First-principles data

MACE-MPA-0 (machine-learned potential) predicts that a neutral vacancy on the oxygen sublattice (site 2 of 3) in monoclinic BaGeAs$_{2}$O$_{8}$ (#12) (36-atom supercell, referenced to the pure elements) has an E$_{f}$ of 2.16 eV.

r2SCAN+rVV10 predicts that Ti3NiAg2Al15 (Cm) has a formation enthalpy of -0.11 eV/atom.

PBEsol+DMFT gives a neutral Ni vacancy in Fe5Pt2Ni (Pbam) (32-atom cell) a largest persistent d-electron local moment in the paramagnet of 2.489 μB and a maximum instantaneous local moment of a d shell of 2.752 μB.

PBEsol predicts that a (010) slab of orthorhombic IrRh (#59) (t$_{film}$ = 11.4 Å) has a surface energy per unit area of 3.10 J m⁻².

optB86b-vdW gives a (11$\bar{2}$0) slab of MgZnIn (~9 Å thick, outermost In replaced by Tl) an E$_{vac}$ − E$_{F}$ of 4.14 eV.

Experiment gives undoped Li2O (Fm-3m) a band gap of 8.0 eV (single crystal). HSE06 predicts that lithium-site aluminum in antifluorite Li$_{2}$O (substituted fraction x = 1/32) has a computed largest eigenvalue gap in the neighborhood of the Fermi level of 6.252 eV and a computed gap between the highest occupied and lowest unoccupied levels of 0.000 eV.

r2SCAN predicts that a neutral N vacancy in CrHfCN (Cm) (32-atom cell) has an average outward displacement of the defect's nearest neighbors of 0.052 angstrom and a largest displacement of a host atom of 0.090 angstrom.

HSE06 gives a (110) slab of tetragonal CaPb (#123) (t$_{film}$ = 12.6 Å) an E$_{vac}$ − E$_{F}$ of 3.26 eV.

r2SCAN predicts that a neutral vacancy on the bismuth sublattice (site 2 of 2) in tetragonal CsRbMg$_{2}$Bi$_{2}$ (#99) (48-atom supercell) has an average outward displacement of the defect's nearest neighbors of -0.044 angstrom and a largest displacement of a host atom of 0.182 angstrom.

PBEsol gives Cu substituting for Zn (site 1 of 2) in Cd2Zn3O5 (Imm2) (1 in 9) a computed gap between the highest occupied and lowest unoccupied levels of 0.000 eV.

r2SCAN gives tin-site bismuth in orthorhombic HfSnO$_{4}$ (#65) (substituted fraction x = 1/8) an a-axis lattice constant of 6.815 angstrom, a b lattice parameter of 6.857 angstrom, a c of 3.220 angstrom, an average of the 6 shortest interatomic distances from the doping site of 2.205 angstrom and a ΔV/V (per-atom volumes) of 1.507 %.

r2SCAN predicts that monoclinic Sc$_{2}$Zr$_{2}$SeS$_{5}$ (#6) has an average DOS within approximately ±0.4 eV of the Fermi level of 0.263 states/eV per atom, a polycrystalline shear modulus in the Voigt-Reuss-Hill approximation of 38.95 GPa, an aggregate Young's modulus Y (VRH) of 92.26 GPa, an energy of mixing ΔE$_{mix}$ (reference states: ScZrSe$_{3}$ and ScZrS$_{3}$, both in space group P$\bar{6}$c2) of 2.704 meV atom⁻¹, a VRH Poisson's ratio of 0.184 and a polycrystalline P-wave velocity of 5.144 km s⁻¹.

PBEsol gives a (11$\bar{2}$0) slab of rhombohedral CuFeSb (#160) (t$_{film}$ = 8.1 Å) an E$_{vac}$ − E$_{F}$ of 4.47 eV.

r2SCAN predicts that Zn substituting for Al in Ca3Al2P4 (C2/c) (1 in 8) has a ΔE$_{sub}$ of 1.56 eV.

SevenNet-0 (machine-learned potential) predicts that μ-Nb$_{6}$Ni$_{7}$ has a formation enthalpy of -0.23 eV/atom.

PBEsol gives a (100) slab of monoclinic YSc$_{4}$AlN$_{6}$ (#12) (t$_{film}$ = 9.5 Å) an E$_{vac}$ − E$_{VBM}$ of 3.20 eV.

PBEsol gives a (110) slab of cubic InSnBi (#216) (t$_{film}$ = 7.8 Å) an average DOS within approximately ±0.2 eV of the Fermi level of 0.339 states/eV per atom.

HSEsol+SOC predicts that a (001) slab of RbNaMgO$_{2}$ (~9 Å thick, indexed on the ordered crystal's axes, outermost Rb replaced by Tl) has an E$_{vac}$ − E$_{VBM}$ of 4.89 eV.

LDA gives a neutral tin-on-tellurium antisite (site 4 of 4) in monoclinic ordered Sn$_{0.25}$Ge$_{0.75}$Te (#6) (32-atom supercell, referenced to the pure elements) (remark: doubtful: it includes the strain energy of another functional's geometry) an E$_{f}$ of 1.40 eV.

PBEsol predicts that tetragonal Ti$_{4}$MnRh$_{3}$ (#123) has a mean atomic volume of 14.0 Å³/atom.

LDA predicts that a neutral calcium-on-chromium antisite in triclinic CaCrP$_{2}$O$_{7}$ (#2) (44-atom supercell) (remark: not the ground state) has a computed largest eigenvalue gap in the neighborhood of the Fermi level of 0.930 eV and a computed gap between the highest occupied and lowest unoccupied levels of 0.930 eV.

r2SCAN+D3(BJ) gives a sheet of SiSbTe3 (R-3) (1 layer) a formation enthalpy of -0.06 eV/atom.

HSE06 predicts that tetragonal LiRaAgAs$_{2}$ (#119) (remark: doubtful: it includes the strain energy of another functional's geometry) has a formation enthalpy of -0.73 eV/atom.

rev-vdW-DF2 gives selenium-site iodine in tetragonal AuGaSe$_{2}$ (#84) (substituted fraction x = 1/16) (remark: doubtful: it includes the strain energy of another functional's geometry) a ΔE$_{sub}$ of 0.99 eV.

HSE06 gives Pb substituting for Si (4-fold site) in BaSi4O9 (P-6c2) (1 in 8) an a-axis lattice constant of 6.519 angstrom, a c of 9.590 angstrom, an average of the 4 shortest interatomic distances from the doping site of 2.032 angstrom and a ΔV/V (per-atom volumes) of 5.665 %.

HSE06 predicts that the (110) surface of K2PuCl6 (C2/m) (11.7 Å film) (remark: doubtful: the cells may differ in a second way, such as a distortion that only some of them made, so their differences needn't come from the stated change) has an E$_{vac}$ − E$_{VBM}$ of 8.18 eV.

r2SCAN gives orthorhombic Sr$_{2}$Ni$_{4}$Mg$_{3}$Zn$_{3}$ (#65) (remark: doubtful: the cell and its end members may not have kept one structure) an energy of mixing ΔE$_{mix}$ (reference states: SrNi$_{2}$Zn$_{3}$ and SrNi$_{2}$Mg$_{3}$, both in space group P6/mmm) of 12.80 meV atom⁻¹.

r2SCAN+rVV10 gives iridium-site platinum in rhombohedral Ca$_{2}$IrRh$_{3}$ (#166) (substituted fraction x = 1/4) an average DOS within approximately ±0.4 eV of the Fermi level of 0.942 states/eV per atom.

PBEsol predicts that nickel-site cobalt in monoclinic Hf$_{3}$NiSi$_{3}$ (#12) (substituted fraction x = 1/6) has an average DOS within approximately ±0.4 eV of the Fermi level of 0.461 states/eV per atom.

PBEsol+U gives germanium-site nickel in α-cristobalite GeO$_{2}$ (substituted fraction x = 1/8) a net magnetic moment of the simulation cell (spin only) of 4 μB and a highest spin magnetic moment among all atomic sites of 2.111 μB.

HSE06 gives a (11$\bar{2}$0) slab of trigonal InB$_{2}$P$_{2}$As (#156) (t$_{film}$ = 5.2 Å) (remark: doubtful: it includes the strain energy of another functional's geometry) a surface energy per unit area of 0.57 J m⁻².

SOGGA predicts that sulfur-site antimony in triclinic Pt$_{4}$SSe$_{6}$Te (#1) (substituted fraction x = 1/4) (remark: doubtful: it includes the strain energy of another functional's geometry) has a ΔE$_{sub}$ of -0.02 eV.